Simulation summary

SrPb2NdGaTi3O12 (P1) / DFT (PBEsol) / energy to promote an f electron to empty band states (Hubbard-I limit): 6.7 eV
Tb3BiO6 (Ia-3) / DFT (PBEsol) / energy to promote an f electron to empty band states (Hubbard-I limit): 3.8 eV
CsDySe2 (R-3m) / DFT (PBEsol) / energy to promote an f electron to empty band states (Hubbard-I limit): 5.3 eV